First-principles data

formula, symmetry, case, theory, remark, calculated VBM–CBM gap [eV], experimental value
Nb₂Mo₅, I4/mmm, "ε_[110] = -0.8%, uniaxial", HSE06 hybrid DFT, -, 0.00, -
Ga₄AlN₂As₃, R3m, -, HSE03, -, 0.00, -
B₄P₃As, P3m1, "+1.2% shear, axes [11-20] and [1-100]", HSE06 hybrid DFT, -, 1.60, -
PtSeTe, P6₃mc, -, rev-vdW-DF2, -, 0.00, -
ZrWS₃Se, Pm, "ε_[001] = +1.5%, uniaxial", TM, -, 0.00, -
CoAgInBi, Pmn2₁, "ε_[100] = -2.25%, uniaxial", PBEsol+DMFT, -, 0.00, -
MnOs₆Ga₆, Immm, -, GGA-PBEsol, doubtful: it relaxed to a cell whose proportions differ from the given one's by over 8%, 0.00, -
Sb₂InSn, P4/mmm, -3% equibiaxial strain in (001), HISS, -, 0.00, -
Sn6Ge7Pb3, Pm, -, r2SCAN+rVV10, -, 0.00, -
LaFeO₃, Imma, -, HSE06 hybrid DFT, doubtful, 1.82, -
GdOH, R-3m, -, HSE06 hybrid DFT, -, 3.63, -
UBC, Cmcm, "(001)-plane biaxial strain: +2.4%, cell clamped out of plane", PBEsol+SOC, -, 0.00, -
C₂₀H₁₆Br₂, P-1, external pressure of 6 GPa, r2SCAN+D4, doubtful: the cell isn't fully relaxed, 2.82, -
InAlPAs, Pmm2, "ε_[001] = +3%, uniaxial", DFT-LDA, -, 0.77, -
Al₂TaC₂, C2/m, ordered Immm structure, GGA-PBEsol, -, 0.00, -
Cd₂ZnTe₃, Immm, -, r2SCAN meta-GGA, -, 0.00, -
C5H10N2O2, C2/c, -, DFT-LDA, -, 4.96, -
ZrTaGa₄, P6/mmm, fixed ZrScGa₄ cell, r2SCAN-L, -, 0.00, -
Si2GeSn, P2/m, +1% biaxial strain in the (010) plane, r2SCAN meta-GGA, -, 0.00, -
NaSbO₃, Cmcm, -, HSE06@PBE, -, 2.52, "NaSbO3 (ilmenite, R-3): band gap = 3.6 eV"
CoPt₅Zn₄, P4/mmm, +0.5% equibiaxial strain in (001), GGA-PBEsol, -, 0.00, -
CaAl₂As₂, P6₃/mmc, -, optPBE-vdW, -, 0.45, -
Ti2FeRuCo2Al2, P-4m2, -, HSE06 hybrid DFT, doubtful, 1.06, -
C₈H₉IN₂O₃, P-1, -, SCAN+rVV10, -, 3.44, -
Co₂Ga₂Se₅, P-3m1, external pressure of 4.5 GPa, HISS, -, 0.00, -
MgPd5Ag2, I4/mmm, -, r2SCAN+rVV10, -, 0.00, -
MgCdHg₂Se₄, P3m1, -1% equibiaxial strain in (0001), GGA-PBEsol, -, 0.00, -
In2SnF6, C2/m, -, WC, -, 1.70, -
Sn₆SSe₄Te, P3m1, fixed Ge₆SSe₄Te cell, HSE06 hybrid DFT, -, 0.00, -
Ni₂CoAl₄, R-3m, -, HSE06 hybrid DFT, -, 0.00, -
Sc3TeS2, P-3m1, "-2.25% biaxial strain in the (0001) plane, other dimensions held", rev-vdW-DF2, -, 0.00, -
A15 V₃Au, -, +0.75% equibiaxial strain in (111), HSE06 hybrid DFT, -, 0.00, "unstrained V3Au (A15, Pm-3n): band gap = 0 eV (a metal, no gap)"